First-principles data

| formula | case | theory | remark | binding-energy shift of the P 2p photoemission peak from its position in the defect-free material [eV] |
|---|---|---|---|---|
| zinc blende InP | Be–vacancy complex (Be_In–v_P), charge +2, atom: P with 1 Be at 2.14 Å and 3 In at 2.57 to 2.59 Å, 2.1 Å from the defect | PBEsol ΔSCF on r2SCAN geometries | such values missed their lab check, which had only other elements; one k-point can split like atoms by about 0.3 eV | 0.34 |